wurtzite gallium nitride, Sc_Ga-V_Ga pair, charge -2, spin 1/2, about C1 symmetry, nucleus: N with 4 Ga at 1.95 to 1.96 Å, 2.97 Å from the atom with the most spin, the higher in isotropic coupling's size of 2 such by r2SCAN on HSE06 geometries -> CQ(¹⁴N) 0.06 MHz, N↑ − N↓ in the atom's Voronoi cell 0.038 electrons